{"compound": "amorphous InGaZnO_x (In/Ga/Zn molar ratio 2/3/1)", "system": "O atom (bonded to 3 In and 1 Zn; 2.68 Å from the defect) at interstitial H (charge -1; as H on metal; nearest metals In at 1.8 Å, Ga at 1.9 Å, In at 2.5 Å, Zn at 2.6 Å and In at 3.2 Å)", "method": "HSE06 on r²SCAN geometries", "remark": "such values missed their lab check; a learned potential made the glass; usually not the lowest form at this charge", "oxygen-17 quadrupolar coupling C_Q [MHz]": -2.10}
{"compound": "surface reaction C5H5* → cyclo[CCHCHCHCH]* + H* over Rh(100)", "method": "rev-vdW-DF2", "remark": "this method missed its lab check", "reaction barrier measured from the adsorbed reactant [eV]": 1.32}
{"compound": "MoS2 monolayer with 8.6 added H atoms/nm²", "system": "recoil ejection of H2S from the surface, H2S launched as a whole with 0.1942 eV along the outward normal, its S having 1 bond to surface Mo and lying 0.66 Å below the outermost atom, 1.40 nm² surface cell, T = 0 K, single trajectory", "method": "r²SCAN molecular dynamics", "magnetisation integrated within the H2S group's atomic spheres at t = 57.99 fs [μB]": 0.00, "magnetisation integrated within the H2S group's atomic spheres at t = 130.59 fs [μB]": 0.00, "magnetisation integrated within the H2S group's atomic spheres at t = 185.59 fs [μB]": 0.00, "magnetisation integrated within the H2S group's atomic spheres at t = 225.19 fs [μB]": 0.00, "magnetisation integrated within the H2S group's atomic spheres at t = 260.39 fs [μB]": 0.00, "magnetisation integrated within the H2S group's atomic spheres at t = 297.79 fs [μB]": 0.00}
{"compound": "Al0.67Sc0.33N:Hf,C (rock salt, Hf cation fraction 2.08%, C anion fraction 2.08%)", "system": "relaxed lattice parameters and positions (zero stress), one Al31Sc16HfCN47 SQS, no configurational averaging", "method": "r2SCAN", "remark": "not checked against measurements", "a [Å]": 4.237}
{"compound": "OH-terminated m-HfO2(-111) (terminal OH: 2.3 nm⁻², bridging OH: 2.3 nm⁻²)", "system": "O atom (bonded to C, and to Hf of the surface; one of 2 alike) of intact adsorbed Cr(CO)6, adsorbed at a surface density of 0.76 × 10¹⁴ per cm²", "method": "HSE06 ΔSCF on r²SCAN+rVV10 geometries", "remark": "not checked against measurements; a bond of the surface opens", "O 1s XPS chemical shift referenced to the O atom bonded to C in the free Cr(CO)6 molecule [eV]": -1.73}
{"compound": "aluminum nitride", "system": "substitutional Ge impurity at the Al site paired with a substitutional Hf impurity at the Al site, charge +1, spin 1/2, about C1 symmetry, nucleus: N with 3 Al at 1.89 to 1.91 Å and 1 Ge at 1.92 Å, 1.92 Å from the atom with the most spin", "method": "HSE06", "remark": "this charge is never the stable one", "PAW-sphere p spin population of the atom [electrons]": 0.043}
{"compound": "amorphous InGaZnO_x (In/Ga/Zn molar ratio 1/4/1)", "system": "Ga atom (bonded to 4 O; to 5 O without the defect; 2.37 Å from the defect) at an O vacancy holding one H (charge -1; as H on metal; the missing O was bonded to 3 Ga and 1 Zn; nearest metals Ga at 1.5 Å, Ga at 1.8 Å, Zn at 2.2 Å, Ga at 2.4 Å and Zn at 3.4 Å)", "method": "HSE06 on r²SCAN geometries", "remark": "such values missed their lab check; a learned potential made the glass; it may ionize in a larger cell; metals trap two of the electrons, and in HSE06 such forms are almost never as stable as charge +1", "nuclear quadrupole coupling constant C_Q of ⁷¹Ga [MHz]": -18.3}
{"compound": "gallium nitride", "system": "substitutional Cd impurity at the Ga site paired with a vacant Ga site, total magnetic moment 0 μB for q = 0 and 1 μB for q = -1, metastable configuration at q = -1", "method": "HSE06", "remark": "the same atoms are lower as another defect", "trap level Et − Ev (-1/0) [eV]": 1.89, "trap depth Ec − Et (-1/0) [eV]": 1.32}
{"compound": "a-Si3N4 with 4.3 NH2/nm² and 4.3 NH/nm²", "system": "N atom (in a molecule with no bond to the surface; bonded to 2 H and C; accepting an H bond from N, donating 2 H bonds to N) of intact adsorbed aniline, adsorbed at a surface density of 0.86 × 10¹⁴ per cm²", "method": "r²SCAN on r²SCAN+rVV10 geometries", "remark": "one small patch, and a learned potential made the glass; the surface is metastable, as it has a lower form", "atoms-in-molecules (AIM) charge on N in the ground state [e]": -1.34, "Bader charge on N in the core-hole state, including the charge of the hole [e]": -1.32, "ΔN_Bader of the adsorbate (core-hole state minus ground state, overestimates charge transfer)": 0.14}
{"compound": "4H-silicon carbide", "system": "substitutional S impurity at the C site paired with a F interstitial defect, lowest-energy structure taken separately for each charge", "method": "HSE06", "remark": "not checked against measurements", "relaxation volume in charge state 0 [Å³]": 17.5, "rate of change of formation energy with (001) in-plane biaxial tensile strain at charge 0 [meV/%]": -451, "dE_f/dε for uniaxial stress ∥ [100] (ε > 0 in tension, q = 0, min. over orientations) [meV/%]": -180, "rate of change of the formation energy with uniaxial-stress tensile strain along [100], q = 0, highest value over orientations [meV/%]": -175}
{"compound": "R3m phase of InGaZnO4 with antimony impurities occupying 6.25% of the gallium lattice sites (7.7×10²⁰ per cm³)", "system": "crystal with Ga and Zn in separate layers, periodic array of neutral dopants, at the undoped r2SCAN lattice, a competing form, site symmetry m", "method": "r2SCAN", "remark": "not checked against measurements", "energy relative to the preferred configuration with 3m site symmetry [eV]": 0.12, "mean radius R1 of the first coordination shell of Sb [Å]": 2.256, "length of the shortest bond to antimony [Å]": 2.000, "longest first-neighbour distance around the antimony atom [Å]": 3.096, "Sb off-center displacement [Å]": 0.30}
{"compound": "(110)-oriented molybdenum with 1.2 × 10¹⁴ sulfur atoms/cm² added to its bare surface", "system": "recoil ejection of Mo from the surface, kick along the outward normal to Mo, 10 Mo-Mo and 1 Mo-S bonds to the surface, 1.66 Å below the highest atom, 0.84 nm² cell at 0 K", "method": "r2SCAN", "remark": "this method missed its lab check on differences between elements' cohesive energies", "rigid dissociation energy for loss of neutral Mo (no atoms relaxed) [eV]": 7.32}